| Crystal | System | Method | Remark | Result |
|---|---|---|---|---|
| alpha-cristobalite SiO2 (101) surface carrying 4.9 × 10¹⁴ single silanols/cm² | band of the Si-H stretch of SiH bonded to two N and O (one mode per cell) at the reacting site after the step O-SiMe3* + SiH(NMe2)3 → O-SiH(NMe2)2* + SiMe3(NMe2) (earlier: SiMe3(NMe2) binds at O-H and loses NMe2 as HNMe2), 1.6 nm² per periodic cell | GGA-PBEsol | not checked against measurements; the product may have lower forms; rough, from few k-points | IR band intensity per simulation cell (sum over both field directions parallel to the surface) 680 km/mol |
| Si(110) surface with all other sites capped by H | band of the Si-C stretch of CH3 bonded to Si (one mode per cell) at the reacting site after the step Ga(CH3)3(g) → Ga(CH3)2* + CH3* (at two bonded surface atoms (bare Si and bare Si)), 1.3 nm² per periodic cell | GGA-PBEsol | not checked against measurements; the product may have lower forms | IR intensity per cell with the field normal to the surface 0.3 km/mol |
| (0001) surface of β-Si3N4 bearing 6.0 NH2 and 6.0 NH per square nanometer | band of the C-C stretch of CH3 bonded to C (mixed with the N-C stretch of CH3 bonded to N; the higher in wavenumber of 2 such; 2 modes per cell) at the reacting site before the step N-Hf(NH2)(NEtMe)2* + NH3 → N-Hf(NH2)2(NEtMe)* + HNEtMe (earlier: Hf(NEtMe)4 binds at N-H and loses NEtMe as HNEtMe, then NH3 replaces the grafted group's NEtMe with NH2, releasing HNEtMe), 1.5 nm² per periodic cell | rev-vdW-DF2 | not checked against measurements | IR intensity per cell with the field normal to the surface 12 km/mol |
| bare Ru(0001) | band of the skeletal bend at C bonded to O and W (mixed with the skeletal bend at C bonded to O, two Ru and W; skeletal bend at W bonded to five C and four Ru; the lower in wavenumber of 2 such; 2 modes per cell) at the reacting site before the step W(CO)5* → W(CO)4* + CO* (earlier: W(CO)6 dissociates at its bond to CO), 1.0 nm² cell | GGA-PBEsol | not checked against measurements | IR intensity per cell with the field normal to the surface 0.5 km/mol |